First-principles data

crystal  case  functional  remark  result
CuAl2 on GaN(000-1)  -  DFT-r2SCAN  -  areal energy density of the interface -0.94 J/m^2
Fe3Al2Si4 (001) (Cmcm) contact on AlGaN2 (010) (Pmc2_1) [wurtzite (10-10)]  -  r2SCAN+rVV10 with HSE06 band edges  this method failed a lab check: a barrier's change between two metals on one substrate  n-type Schottky barrier 2.06 eV; p-type Schottky barrier 2.32 eV
Nb4AlC3 (0001) (P6_3/mmc) on top of PaAs2 (001) (P4/nmm)  -  r2SCAN+rVV10  -  interface separation energy 3.35 J/m^2; closest atomic contact across the interface 2.64 angstrom; Φ(Nb4AlC3) − Φ(PaAs2) -0.10 eV
WSTe on Mo0.25W0.75Se2  -  HSE06 with r2SCAN's spin-orbit shift  -  computed bandgap of Mo0.25W0.75Se2 1.741 eV; computed bandgap of WSTe 1.649 eV
largely disordered Hf3Pt on amorphous HfO2 with 4.5 O/nm² between them  -  r2SCAN with HSE06 band edges  a learned potential made the glass; doubtful  p-type Schottky barrier 4.546 eV
AlGaN2 (000-1)/BeAu interface  -  DFT-r2SCAN  -  areal energy density of the interface -0.48 J/m^2
P-4m2 AlInAs2(112) [zincblende (110)] on I-42d CdGeAs2(110), fit 3  -  r2SCAN+rVV10  not checked against measurements  valence-band edge of AlInAs2 above that of CdGeAs2 -0.19 eV; conduction-band edge of AlInAs2 above that of CdGeAs2 0.82 eV
H-terminated diamond (001)/WGe2 interface  -  r2SCAN with HSE06 band edges  this method failed its lab check  n-type Schottky barrier 4.95 eV; p-type Schottky barrier 0.35 eV
NiGe on AlGaSb2(001)  -  DFT-r2SCAN  -  areal energy density of the interface 0.78 J/m^2
Er3Si5 on AlSb(001)  -  r2SCAN with HSE06 band edges  this method failed a lab check: a barrier's change between two contacts on one III–V crystal; this method failed a lab check: a barrier's change between two nitrides or other such compounds on Si or Ge; 4f levels left out  n-type Schottky barrier 0.71 eV; p-type Schottky barrier 0.86 eV
RuAl (110) on top of CaF2 (111)  -  r2SCAN+rVV10  -  interfacial distance 2.13 angstrom
VRh3 (110) (Pm-3m) contact on BN (110) (F-43m)  -  r2SCAN+rVV10 with HSE06 band edges  this method failed a lab check: a barrier's change between two metals on one substrate  n-type Schottky barrier 3.50 eV; p-type Schottky barrier 2.29 eV
SiO2(amorphous)/HfO2(largely crystalline) with a layer of 75% Ca–25% Li mixed oxide  -  DFT-r2SCAN  a learned potential made the glass  threshold voltage shift ΔV_th -0.834 V; thickness gain 1.704 angstrom; (E − E_crystalline oxide) per cation -0.710 eV
monolayer MoSe2 supported on NiAl (110)  -  r2SCAN+rVV10  -  unrelaxed work of separation W_sep 0.743 J/m^2; interlayer distance 2.485 angstrom; work function Φ of the contact 4.901 eV; VL shift on addition of the two-dimensional layer -0.423 eV
NdZn (100) (Pm-3m) contact on HfZrO4 (001) (P2_1) [ferroelectric hafnia (100)]  -  r2SCAN+rVV10 with HSE06 band edges  this method failed a lab check: a barrier's change between two metals on one substrate; 4f levels left out  n-type Schottky barrier 1.29 eV; p-type Schottky barrier 4.43 eV
Ni3Si on GaN(0001)  -  DFT-r2SCAN  -  areal energy density of the interface 1.92 J/m^2
junction between GaAs and In0.125Ga0.875As0.5625P0.4375, pseudomorphic on GaAs(001)  -  HSE06 + SOC  -  conduction-band edge of In0.125Ga0.875As0.5625P0.4375 above that of GaAs 0.109 eV; valence-band edge of GaAs above that of In0.125Ga0.875As0.5625P0.4375 0.146 eV; computed bandgap of GaAs 1.304 eV; computed bandgap of In0.125Ga0.875As0.5625P0.4375 1.559 eV
ScSi (001) (Cmcm) on top of YAlO3 (001) (Pnma)  -  r2SCAN+rVV10  -  closest atomic contact across the interface 1.97 angstrom; interface dipole 0.50 eV
a-Ti0.9Mg0.1O1.9/4H-SiC heterojunction  -  dielectric-dependent PBE0  a learned potential made the glass  computed band gap of the dielectric 4.649 eV
Sn (110) (I4_1/amd) on top of Fe (110) (Im-3m)  -  r2SCAN+rVV10  -  interface separation energy 2.58 J/m^2; closest atomic contact across the interface 2.58 angstrom; Φ(Sn) − Φ(Fe) -0.50 eV
HoHg (100) (Pm-3m) on top of Sr3SiO5 (101) (P4/ncc)  -  r2SCAN+rVV10  this method failed a lab check: work of separation  interface separation energy 1.77 J/m^2
OsAl2 (001) (I4/mmm) on top of CuScO2 (10-10) (P6_3/mmc)  -  r2SCAN+rVV10  -  interface separation energy 1.89 J/m^2; closest atomic contact across the interface 1.79 angstrom; interface dipole -0.30 eV
Al_Si substitutional impurity at the Er3Si5(0001)∥Si(111) interface  2D concentration of 1.3×10¹⁴ atoms per cm²  DFT-r2SCAN  an idealized interface; this method failed its lab check  E(Si site, bulk Er3Si5) − E(main interface site) -0.05 eV
CdS (0001)/WB interface  -  DFT-r2SCAN  -  areal energy density of the interface 1.62 J/m^2
InP/In0.3125Al0.6875As on InP(001)  -  HSE06 + SOC  -  conduction-band edge of In0.3125Al0.6875As above that of InP 0.489 eV; valence-band edge of InP above that of In0.3125Al0.6875As -0.164 eV; computed bandgap of InP 1.384 eV; computed bandgap of In0.3125Al0.6875As 1.709 eV
BiInO3 (100) (Pna2_1) on top of ZnSe (110) (F-43m)  -  r2SCAN+rVV10  -  interface separation energy 0.93 J/m^2; closest atomic contact across the interface 1.98 angstrom; interface dipole -1.06 eV
Cmc21 Si2N2O(010) on P63/mmc MoSe2(0001)  -  r2SCAN+rVV10  -  interface separation energy 0.28 J/m^2; closest atomic contact across the interface 3.12 angstrom; interface dipole 0.22 eV
FeAl3Si2 (110) (Pbcn) on top of PbTiO3 (100) (P4mm)  -  r2SCAN+rVV10  -  closest atomic contact across the interface 1.76 angstrom; interface dipole 0.93 eV
LaOF (100) (P4/nmm) on top of Ta (110) (Im-3m)  -  r2SCAN+rVV10  an idealized interface; this method failed its lab check  high-frequency (clamped-ion) inverse interface capacitance -1.9 m²/F; frozen-ion interfacial contribution to the equivalent oxide thickness -0.6 angstrom
Mo3Al2C (110) (P4_132) on top of HfO2 (110) (Fm-3m)  -  r2SCAN+rVV10  this method failed a lab check: work of separation  interface separation energy 2.17 J/m^2
H as an interstitial at the interface of NiSi2(111) on Si(111), type B  1.95×10¹⁴ per cm²  DFT-HSE06  another sort of site lies lower; an idealized interface; the same calculation in r2SCAN failed its lab check  electron Schottky barrier height 0.68 eV; p-type Schottky barrier height 0.47 eV
TiAl (101) (P4/mmm) contact on TiS3 (001) (P2_1/m)  -  r2SCAN+rVV10 with HSE06 band edges  this method failed a lab check: a barrier's change between two metals on one substrate  n-type Schottky barrier 0.09 eV; p-type Schottky barrier 0.99 eV